Task: estimate the DFT (r2SCAN) result for Fe₂Pd₆Pt (#14).
Answer: g(EF) 0.56 per eV per atom